We ran r2SCAN on D022 HfGa3 in I4/mmm, #139 and found that its density is 9.59 g/cm³, its energy above competing phases is -37 meV/atom, its cohesive energy is 4.13 eV/atom and its states at Fermi level is 0.24 per eV per atom. We ran r2SCAN on CaMgPd in Pnma, #62 and found that its density is 4.23 g/cm³, its energy above competing phases is -23 meV/atom, its cohesive energy is 3.23 eV/atom and its states at Fermi level is 0.40 per eV per atom. We ran r2SCAN+rVV10 on Sr2CuNTe in P4/mmm and found that its density is 5.58 g/cm³, its energy above competing phases is 116 meV/atom, its cohesive energy is 4.11 eV/atom and its states at Fermi level is 0.02 per eV per atom. When SbAsS3 in Pna2_1, #33 is calculated with r2SCAN+D4, the density is 3.59 g/cm³. As measured, SbAsS3 (getchellite, P21/c) has a density of 3.92 g/cm³ (measured specific gravity). We ran r2SCAN on CaAs2O6 in P-31m, #162 and found that its density is 4.59 g/cm³, its energy above competing phases is -78 meV/atom and its cohesive energy is 4.70 eV/atom. When ThTiBr4Cl4 in I-4, #82 is calculated with r2SCAN+rVV10, the density is 3.95 g/cm³ and the cohesive energy is 4.05 eV/atom. When LiRhInAl in F-43m, #216 is calculated with r2SCAN, the density is 6.85 g/cm³, the energy above competing phases is 202 meV/atom, the cohesive energy is 3.82 eV/atom and the states at Fermi level is 0.34 per eV per atom. When SrMgSbH in P3m1, #156 is calculated with r2SCAN, the density is 4.12 g/cm³, the energy above competing phases is 23 meV/atom and the cohesive energy is 2.91 eV/atom. When BaAu2Bi2 in P2_1/m, #11 is calculated with PBE, the density is 10.62 g/cm³, the energy above competing phases is -28 meV/atom, the cohesive energy is 3.14 eV/atom and the states at Fermi level is 0.39 per eV per atom. We ran r2SCAN+rVV10 on Na2Mo2O7 in P2_1, #4 and found that its density is 4.36 g/cm³, its energy above competing phases is 31 meV/atom and its cohesive energy is 5.30 eV/atom. As measured, Na2Mo2O7 (orthorhombic, Cmce) has a density of 3.53 g/cm³. We ran r2SCAN on La6CdIn in Fm-3m, #225 and found that its density is 6.75 g/cm³, its energy above competing phases is 21 meV/atom, its cohesive energy is 3.65 eV/atom and its states at Fermi level is 1.25 per eV per atom. We ran PBE on Li2LaAs2 in P-3m1, #164 and found that its density is 4.32 g/cm³, its energy above competing phases is 136 meV/atom, its cohesive energy is 3.58 eV/atom and its states at Fermi level is 0.77 per eV per atom. We ran r2SCAN+rVV10 on MgAl2Te4 in I-42m and found that its density is 4.37 g/cm³, its energy above competing phases is 17 meV/atom and its cohesive energy is 3.43 eV/atom. We ran r2SCAN on rock-salt ScSb in Fm-3m, #225 and found that its density is 5.43 g/cm³ and its states at Fermi level is 0.14 per eV per atom. When Zr3Be2C4 in R-3m is calculated with r2SCAN+rVV10, the density is 5.68 g/cm³, the energy above competing phases is 50 meV/atom, the cohesive energy is 7.02 eV/atom and the states at Fermi level is 0.11 per eV per atom. We ran rev-vdW-DF2 on InIBr2Cl2 in C2/m, #12 and found that its density is 4.09 g/cm³ and its energy above competing phases is 71 meV/atom. When BaCaNb4O8 in Pma2 is calculated with r2SCAN, the density is 5.98 g/cm³, the energy above competing phases is 23 meV/atom and the cohesive energy is 6.64 eV/atom. We ran r2SCAN on Rb2ZrO3 in C2/m, #12 and found that its density is 5.04 g/cm³, its energy above competing phases is 94 meV/atom and its cohesive energy is 5.19 eV/atom. We ran r2SCAN on LiSi6As3 in Cc, #9 and found that its density is 3.19 g/cm³, its energy above competing phases is 38 meV/atom and its cohesive energy is 3.97 eV/atom. We ran r2SCAN on NaNi3SnS2 in R-3m, #166 and found that its density is 5.12 g/cm³, its cohesive energy is 3.96 eV/atom and its states at Fermi level is 0.231 per eV per atom. When Sc3SbO7 in R-3, #148 is calculated with r2SCAN, the density is 4.89 g/cm³ and the cohesive energy is 6.20 eV/atom. We ran r2SCAN+rVV10 on MoO3 in R3c, #161 and found that its density is 4.66 g/cm³ and its cohesive energy is 5.72 eV/atom. As measured, MoO3 (orthorhombic, Pnma) has a density of 4.71 g/cm³ and a cohesive energy of 2136 kJ/mol (atomization energy at 0 K). When Rh4As in Cmmm, #65 is calculated with r2SCAN, the density is 10.85 g/cm³, the energy above competing phases is 195 meV/atom, the cohesive energy is 5.05 eV/atom and the states at Fermi level is 1.20 per eV per atom. We ran r2SCAN+rVV10 on Cs2CeBr6 in P-31m, #162 and found that its density is 3.57 g/cm³, its energy above competing phases is 119 meV/atom and its cohesive energy is 3.52 eV/atom. We ran r2SCAN+rVV10 on SiCl2 in Cmcm, #63 and found that its density is 1.91 g/cm³ and its cohesive energy is 3.64 eV/atom. When BaCN2 in I4/mcm, #140 is calculated with r2SCAN, the density is 4.51 g/cm³, the energy above competing phases is -438 meV/atom and the cohesive energy is 5.75 eV/atom. In experiments on BaCN2 (orthorhombic, Pn21a or Pnma), the density is 3.11 g/cm³ (single crystal, X-ray density, X-ray diffraction). When HfSbTe in Immm, #71 is calculated with r2SCAN+D4, the density is 9.41 g/cm³, the energy above competing phases is -14 meV/atom and the states at Fermi level is 0.15 per eV per atom. We ran optB86b-vdW on CrVO4-type InPO4 in Cmcm, #63 and found that its density is 4.75 g/cm³. Measurements on it find a density of 4.9 g/cm³. We ran r2SCAN+rVV10 on RuBi4I2 in I4/m, #87 and found that its density is 8.25 g/cm³ and its cohesive energy is 3.05 eV/atom. When YbNi2GeP in I4mm, #107 is calculated with r2SCAN, the density is 8.86 g/cm³, the energy above competing phases is -7 meV/atom, the cohesive energy is 4.56 eV/atom and the states at Fermi level is 0.72 per eV per atom. When CdIBr in P3m1 is calculated with r2SCAN+D4, the density is 5.37 g/cm³ and the energy above competing phases is 16 meV/atom. When NaAs in P2_1/c, #14 is calculated with r2SCAN, the density is 3.47 g/cm³, the energy above competing phases is -27 meV/atom and the cohesive energy is 2.49 eV/atom.